crystal, symmetry, case, theory, remark, surface energy [J/m2]
orthorhombic Ru5Nb2Ta(100) surface, Pbam, 8.1 Å film, r2SCAN meta-GGA, -, 2.99
tetragonal NiMnSrGe2(100) surface, I-4m2, 8.3 Å film, DFT (PBEsol), -, 1.29
orthorhombic Ni2PtB(001) surface, Cmcm, 10.5 Å film, DFT (PBEsol), -, 2.20
cubic IrAgCs2Cl6(110) surface, Fm-3m, 14.2 Å film, PET-OMat-S (machine-learned potential), -, 0.18
rhombohedral InSbO3(11-20) surface, R3m, 5.9 Å film, DFT-LDA, doubtful: it includes the strain energy of another functional's geometry, 0.98
monoclinic Ag8AuPt2(001) surface, C2/m, 18.3 Å film, HSEsol, doubtful: it includes the strain energy of another functional's geometry, 1.52
orthorhombic CoHfSi(010) surface, Pnma, 3.8 Å film, r²SCAN+rVV10, -, 2.83
Na3Sr2CaSb2Bi, Amm2, "(010) surface, 13.9 Å film", DFT (PBEsol), -, 0.64